Calculated properties

r2SCAN+rVV10//rev-vdW-DF2 predicts that the elementary step SiFCH3* → SiCH3* + F* on the Si-terminated (011) surface of PtSi (axes b < a < c) (remark: the same calculation in rev-vdW-DF2 missed its lab check) has an activation barrier relative to the adsorbed reactant of 0.51 eV.

rev-vdW-DF2 predicts that COOH(a) → COH(a) + O(a) on the Rh(111) facet (remark: this method missed its lab check) has an activation barrier relative to the adsorbed reactant of 1.54 eV.

optB88-vdW//rev-vdW-DF2 predicts that SiH2OH(a) → SiHOH(a) + H(a) on the Mo(110) facet (remark: the same calculation in rev-vdW-DF2 missed its lab check) has an activation barrier relative to the adsorbed reactant of 0.10 eV.

RPBE//rev-vdW-DF2 predicts that MoO2Cl2* dissociation into MoOCl2* and O* on the Si-terminated (112) surface of tetragonal MoSi2 with 8.1 preadsorbed Cl atoms per nm² (1.24 nm² of surface per periodic cell) (remark: the surface itself rearranges; the layer rearranges into a higher form than its reference, and a lower one may exist; it may split as it lands; the layer has a lower arrangement that the search missed; may include a further rebuilding of the surface; the reactant is unbound in this method, so this means little) has an activation barrier relative to the adsorbed reactant of 0.40 eV.

rev-vdW-DF2 gives the decomposition of adsorbed cyclo[CH(O)CHCH2CH2CHCH] to adsorbed 1,3-cyclohexadiene and adsorbed O on Ir(111) (chd: 1,3-cyclohexadiene) (remark: this method missed its lab check) an activation barrier relative to the adsorbed reactant of 1.02 eV.

r2SCAN+rVV10//rev-vdW-DF2 predicts that CH3F* decomposition to CH3* + F* on the Si termination of C49-TiSi2(021) in the a < c < b cell setting (remark: the same calculation in rev-vdW-DF2 missed its lab check) has an activation barrier relative to the adsorbed reactant of 0.80 eV and a transition-state energy referenced to the vapour-phase reactant of 0.59 eV.

RPBE//rev-vdW-DF2 predicts that HCHO(a) → HCO(a) + H(a) on the Ru(0001) facet has an activation barrier relative to the adsorbed reactant of 0.14 eV and a transition-state energy referenced to the vapour-phase reactant of -0.45 eV.

r2SCAN+rVV10//rev-vdW-DF2 predicts that N(CH3)2 transfer from Al(N(CH3)2)3F* to the Al-terminated RuAl(100) surface to give Al(N(CH3)2)2F* and N(CH3)2* (remark: the same calculation in rev-vdW-DF2 missed its lab check) has an activation barrier relative to the adsorbed reactant of 0.60 eV.

rev-vdW-DF2 gives CH2CH(a) → C2H2(a) + H(a) on the Co(0001) facet (remark: this method missed its lab check) an activation barrier relative to the adsorbed reactant of 0.17 eV.

r2SCAN+rVV10//rev-vdW-DF2 gives the reaction Al(N(CH3)2)3F* → Al(N(CH3)2)2F* + N(CH3)2* on Al/Ir-terminated IrAl(110) (remark: the same calculation in rev-vdW-DF2 missed its lab check) an activation barrier relative to the adsorbed reactant of 0.58 eV.

r2SCAN+rVV10//rev-vdW-DF2 gives the reaction Mo((CH3)3CN)N* → MoN* + (CH3)3CN* on Mo/N-terminated β-Mo2N(001) (remark: the same calculation in rev-vdW-DF2 missed its lab check; the program warned about an electronic state) an activation barrier relative to the adsorbed reactant of 0.97 eV.

rev-vdW-DF2 gives the reaction NO* → N* + O* on Sc/Si-terminated ScSi(010) (axes c < a < b) (remark: this method missed its lab check) an activation barrier relative to the adsorbed reactant of 0.00 eV.